Computed values

Calculations on the uncharged aqueous species [Pt(C3H2O4)(H2O)2] (square planar, singlet, ligand bound by 2 carboxyl O; ligand, in any protonation state: malonate) with B3LYP-D4/C-PCM with no outer waters (remark: a structure keeps a stray imaginary mode) yield a largest harmonic vibrational wave number ν̃ of 3768 cm-1.

With r2SCAN-D4//ωB97X-D3(BJ), we obtain for the gas-phase dissociative electron attachment e⁻ + n-C3F7I → CF3CF2CFI + F⁻ (parent molecule: heptafluoro-1-iodopropane) (remark: not checked against measurements) a thermochemical threshold Eth(0 K) of 1.40 eV.

Calculations on the reaction MoO2Cl2 → MoO2Cl* + Cl* at a full inhibitor layer of pivalic acid (bound by tBuCOOH → C5H9O* + O* + ½ H2; 2.6 per nm²), less one molecule per cell, on bare Mo(110) (1.54 nm² cell, gas at 10 Pa) with transition-state theory on r2SCAN+rVV10 (remark: not checked against measurements; an upper limit; with estimated vibrations) yield a base-10 logarithm of the reactive sticking coefficient, 400 °C of 0.0.

Calculations on reacted F2 (split into HF (with H from the slab, with no bond to the surface) and F (on Al)) on (3NH2 + NH3)/AlN(0001) with one adsorbate on each top-layer Al (at a coverage of 1.00/nm²) with r2SCAN on r2SCAN+rVV10 geometries (remark: the slab has an unscreened polarization field; other products may be lower) yield a change in vacuum level on adsorption (after minus before) of 0.76 eV.

Calculations on the reaction Ru(EtCp)2 → C14H17Ru* + H* (by C-H scission; Ru(EtCp)2 = bis(ethylcyclopentadienyl)ruthenium) at a full inhibitor layer of butanethiol (bound by BuSH → C4H9S* + ½ H2; 5.7 per nm²) on bare ruthenium(0001) (A = 1.57 nm² per cell) with rev-vdW-DF2//r2SCAN+rVV10 (remark: not checked against measurements; a structure isn't fully relaxed; from a constrained structure, not a true saddle) yield an ETS relative to the separated reactants of 4.97 eV, a surface reaction barrier starting from the adsorbed state of 5.47 eV and a change in transition-state energy on inhibition, inhibited minus uninhibited, most favourable site on each surface of 6.81 eV.

Calculations on the reaction CHCC* → CCC* + H* on Si-terminated NbSi2(10-12) with RPBE//rev-vdW-DF2 (remark: the surface itself rearranges) yield an intrinsic activation energy of the surface step, from the adsorbed reactant of 1.24 eV.

Calculations on hydrogen trapped by the titanium vacancy in cubic TiC (space group No. 225) (H adjacent to 5 Ti, host C shifted off the regular sites, incl. vacancy formation, μ_H from H2(g), μ_Ti from pure Ti) with r2SCAN+rVV10 on rescaled r2SCAN geometries (remark: not checked against measurements) yield a solution energy E_sol excluding zero-point energy of 5.81 eV and an energy of dissolution (r2SCAN ZPVE included) of 5.84 eV.

Calculations on the reaction Ni(CH3NC(CH2)NCH3)(Me-amd)* → Ni(Me-amd)* + CH3NC(CH2)NCH3* on Si-terminated NiSi2(111) (Me-amd: N,N'-dimethylacetamidinate) with rev-vdW-DF2 yield a dTS(Ni-N), breaking bond of 2.29 Å, a ν_imag of the transition state (magnitude, slab frozen) of 88 cm-1, a q_ads(TS), net Bader charge of -2.03 e and a ΔE_ZPE‡ for the forward reaction of 0.00 eV.

Calculations on SiH2I2 adsorbed on TiN(100) (clean surface) (A = 1.16 nm² per cell) with rev-vdW-DF2//r2SCAN+rVV10 (remark: not checked against measurements) yield a ΔE_ads for the molecularly adsorbed state (negative = stable) of -2.19 eV.

Calculations on a Zn atom (bonded to 4 O at 1.88 to 2.13 Å) in amorphous multicomponent oxide with In, Ga and Zn cations in a mole ratio of 2:2:1 (pristine, quenched model 6) with r²SCAN (remark: such values missed their lab check; a learned potential made the glass; the sign means little, as η is near 1) yield a ⁶⁷Zn quadrupole coupling C_Q (eQV_zz/h) of -22.2 MHz and a quadrupolar asymmetry of 0.99.

Calculations on a Zn atom (bonded to 5 O; 3.87 Å from the defect) at interstitial H (charge -1; as a hydroxyl; nearest metals Zn at 2.2 Å, Zn at 2.3 Å, In at 2.5 Å, In at 2.6 Å and In at 2.7 Å) in a-InGaZnO4 (cooling rate 270 K/ps) with r²SCAN (remark: not checked against measurements; a learned potential made the glass; metals trap two of the electrons, and in HSE06 such forms are almost never as stable as charge +1; includes a lasting rearrangement of the glass; without the cell's charged background, about 0.2 eV higher per unit of positive charge; with the core hole its sign may differ) yield a Zn 1s binding energy shift without final-state effects, relative to the Zn average in the defect-free film of 0.14 eV and a defect-induced initial-state shift in the Zn 1s binding energy of the same atom of 0.12 eV.

Calculations on GaN (wurtzite) ((0001) film with εxx = εyy = -1% in the film plane, all dipoles reversed together via the layered hexagonal structure) with r²SCAN (remark: the same calculation in r2SCAN+rVV10 missed its lab check; real films switch at far lower fields) yield an intrinsic switching field from the maximum slope of the energy path, forward of 50.1 MV/cm and a homogeneous-switching coercive field from the path's steepest slope, backward of 50.1 MV/cm.

With GGA-PBEsol, we obtain for 4H hexagonal CdZrO3 (stress-free) (remark: not checked against measurements; the 4H hexagonal cell's phonons weren't tested) a ΔE vs. perovskite of 276.7 meV per formula unit.

With HSE06 + Boltzmann transport with a constant mean free path, we obtain for orthorhombic PtSn4 (space group No. 68) (r²SCAN geometry, c < a < b setting) (remark: the same calculation in r2SCAN missed its lab check) a Hall carrier density at 295 K from the absolute value of the average Hall coefficient of 2.35 ×10²² cm⁻³ and a Hall mobility per nm of mean free path at 295 K of 1.03 cm²/Vs.

Calculations on a random distribution of silicon vacancies in tetragonal Zr2Si (space group No. 140) (6.2 defects per 100 lattice sites, i.e. 19% of the Si sublattice, static lattice, directionally averaged) with LDA + Kubo-Greenwood on PBEsol geometries (remark: not checked against measurements) yield a ρ_res of 95.1 micro-ohm cm and a specific residual resistivity of the defects ρ0/c of 15 μΩ cm per % of sites.

With r2SCAN+rVV10, we obtain for the reaction Mo(CO)6 → Mo(CO)5* + CO at a full inhibitor layer of 1,2,4-triazole (bound by triazole + OH* → C2H2N3* + H2O; 3.4 per nm²), less one molecule per cell, on amorphous SiO2 with 4.1 OH per nm² (1.45 nm² cell) (remark: not checked against measurements; one patch of a glass that a learned potential made; the slab has a lower form) an ETS relative to the separated reactants of 1.08 eV, a surface reaction barrier starting from the adsorbed state of 1.77 eV, a change in transition-state energy on inhibition, inhibited minus uninhibited, most favourable site on each surface of 0.71 eV, a ΔE, separated reactants → adsorbed products of 0.67 eV and an energy of the separated products relative to the separated reactants of 0.99 eV.

Calculations on gaseous CoI2 (name: cobalt diiodide) with binary-encounter-Bethe (BEB) theory on Hartree-Fock orbitals with an ωB97M-V threshold (remark: not checked against measurements; Hartree-Fock's electronic state may differ from DFT's) yield a total electron-impact ionization cross section Q_ion(70 eV) of 12.9 Å², a total electron-impact ionization cross section Q_ion(100 eV) of 11.9 Å², a total electron-impact ionization cross section Q_ion(200 eV) of 9.00 Å², a total electron-impact ionization cross section Q_ion(500 eV) of 5.20 Å² and a total electron-impact ionization cross section Q_ion(1000 eV) of 3.16 Å².

Calculations on ZrO2 (polar orthorhombic Pca2₁) doped with Dy on 6.25% of the cation sublattice and charge-balanced by vacancies on 1.56% of O sites (fully relaxed, one Zr30Dy2O63 SQS, uniform shift-across (SA) switching path through Pbcm, O passing through the cation planes) with LDA (remark: not checked against measurements) yield a polarization switching barrier of 132.8 meV per formula unit, a reaction energy of polarization switching, E_final − E_initial, without dopant rearrangement of 2.3 meV per formula unit and a half the switched polarization along c of 66.6 μC/cm2.

Calculations on the reaction SiMe2(nBu)(NMe2) → C8H20NSi* + H* (by C-H scission; SiMe2(nBu)(NMe2) = butyl(dimethylamino)dimethylsilane) on bare tungsten(110) (A = 1.13 nm² per cell) with optB88-vdW//r2SCAN+rVV10 (remark: not checked against measurements) yield a ΔE, separated reactants → adsorbed products, annealed surface of -2.37 eV.

With GGA-PBEsol, we obtain for B hopping between interstitial positions in 4H-SiC (path: the lowest for long-range travel within one plane, charge +3) (remark: a rival form or path lies close; not checked against measurements) a lowest principal value of the elastic dipole difference, saddle point minus orientation-averaged ground state (positive = expansive) of -0.8 eV, an intermediate principal value of the saddle-point elastic dipole tensor relative to the orientation-averaged ground state (positive = expansive) of 5.2 eV and a largest eigenvalue of ΔPij = Pij(saddle) − ⟨Pij(ground state)⟩ averaged over orientations (positive for lattice expansion) of 9.6 eV.

With r2SCAN+rVV10, we obtain for layered hexagonal AlN alloyed with Zn and Ta (16.7% and 8.33% of the cation sublattice, respectively), flat layers imposed (cell and ions relaxed to zero stress, single Al36Zn8Ta4N48 SQS cell) (remark: not checked against measurements) a unit-cell dimension a of 3.343 Å and a unit-cell edge c of 4.247 Å.

Calculations on the aqueous cleavage of the Ti-N bond of Ti(OH)3-NHTi(OH)3 (a cluster model of the oxidised surface of a nitride of Ti) by HF with H3O⁺ (3 further explicit waters, etchant at 1 mol/L, its parts already together, a path on which the metal first binds the new group) with ωB97M-V/C-PCM//B3LYP-D4 (remark: this method missed its lab check; the change with temperature is unreliable; the metal has fewer neighbors than in many solids, so may react far more easily than its film; the metal may hold too few waters; ωB97M-V's barriers on metals are below measured ones; forms with a further bridge, which can be much lower, were left out) yield a base-10 logarithm of the per-bond Eyring rate in s⁻¹ at 80 °C and a pre-associated etchant concentration of 1 mol L⁻¹ of 10.1.

Calculations on one H2 molecule in Ga2O3 in non-crystalline form (bottleneck of one cell, ring = 4 Ga + 4 O, d(bottleneck center–nearest atom) = 1.98 Å in the unperturbed host, guest–host d_min = 1.89 Å for H···O) with PBE0-D3(BJ) on r2SCAN+rVV10 geometries (remark: not checked against measurements; a learned potential made the glass; for the intact gas, which may also react with the glass; a lower site may be missing) yield a migration barrier from the lowest-energy site to the highest saddle point on the most favorable path through the glass of 1.21 eV.

With optB88-vdW//rev-vdW-DF2, we obtain for I2 surface species on a TaSi2(10-12) slab with silicon termination (remark: the same calculation in rev-vdW-DF2 missed its lab check) an adsorption energy (negative values indicate binding) of -0.77 eV and an energy of formation from HI(g) and H2(g) of -0.81 eV.

With r²SCAN, we obtain for a vanadium dopant on an Al site in tetragonal CuAl2 (space group No. 140) (remark: not checked against measurements; it's magnetic in only some functionals) a relative formation energy of V (most stable site = 0) under extreme Cu-rich conditions, at which a native defect forms at no energy cost of 0.00 eV, a relative formation energy of V (most stable site = 0) under extreme Al-rich conditions, at which a native defect forms at no energy cost of 0.04 eV and a defect formation energy relative to the lowest-energy V site, with chemical potentials halfway between their extremes of 0.00 eV.

With r²SCAN, we obtain for t-ZrO2:Be (P42/nmc) with 6.25% Be on the cation sublattice and 3.12% charge-compensating V_O on the O sublattice (cell and ions relaxed to zero stress, single Zr30Be2O62 SQS cell) (remark: not checked against measurements) a shortest lattice parameter of the pseudocubic cell of 5.080 Å, an intermediate pseudocubic lattice parameter of 5.087 Å and a length of the longest pseudocubic cell edge of 5.191 Å.

Calculations on a Cl atom (in Cl2MoO2; bonded to Mo; one of 2 alike) of reacted MoO2Cl2 (turned into Cl3MoO2 (with Cl from the slab, on Si)) on Cl-terminated Si(100)-(2×1) (one Cl per dimer atom) (at a coverage of 0.85/nm²) with r2SCAN on r2SCAN+rVV10 geometries (remark: other products may be lower) yield a Bader charge on Cl in the ground state of -0.45 e and a highest minus lowest initial-state Cl 2p3/2 core-level shift (CLS) among like atoms of 0.09 eV.

With DD-RSH-CAM, we obtain for a Cu_Al center in MgAl2O4 spinel a shortest Cu–O bond length, q = +2 of 1.86 Å, a magnitude of the Cu displacement from its lattice site for defect charge +2 of 0.16 Å, a shortest Cu–O bond length, q = +1 of 1.86 Å, a magnitude of the Cu displacement from its lattice site for defect charge +1 of 0.12 Å, a shortest Cu–O bond length, q = 0 of 1.95 Å and a magnitude of the Cu displacement from its lattice site for defect charge 0 of 0.00 Å.

Calculations on Ir on Si's site in GeSi3 (space group P-4m2) (an ordered alloy, on the 1c site with 4 Si neighbours at a mean 2.36 Å) with G0W0@r2SCAN + r2SCAN relaxation energies (remark: spin-orbit coupling matters here, and is left out; less sure for a partly filled d or f shell; not converged with the cell's size; not checked against measurements) yield a (0/+) donor level above the valence band of 0.53 eV.

With ωB97X-D3(BJ), we obtain for gaseous TaHCl3⁺ (singlet, cation of: trichlorohydridotantalum) a zero-point energy EZP of 0.311 eV, a minimum harmonic frequency ω_min of 92 cm-1 and a highest ν_harm of 2053 cm-1.

With PBEsol (partly with r2SCAN force constants) + T-matrix and Boltzmann transport, we obtain for a Ga_In center in bixbyite In2O3 (space group No. 206) (indium site of S6 point symmetry, charge q = +2, scattering from mobile carriers omitted) (remark: the same calculation in r2SCAN missed its lab check on dopants that give free carriers; the defect's scattering is probably a little low; rough, as an atom is too loosely held to be harmonic) a lattice thermal conductivity κL (300 K, 1e17 defects/cm³) of 12.8 W/(m·K), a lattice thermal conductivity at room temperature for a defect concentration of 1 × 10¹⁸ cm⁻³ of 12.7 W/(m·K), a lattice thermal conductivity at room temperature for a defect concentration of 1 × 10¹⁹ cm⁻³ of 12.0 W/(m·K) and a lattice thermal conductivity at room temperature for a defect concentration of 1 × 10²⁰ cm⁻³ of 8.82 W/(m·K).

Calculations on the electron-induced dipolar dissociation of gaseous WO(OH)2 into WO(OH)⁺ and OH⁻ with r2SCAN-D4//ωB97X-D3(BJ) (remark: not checked against measurements) yield a thermochemical threshold Eth(0 K) of 11.58 eV.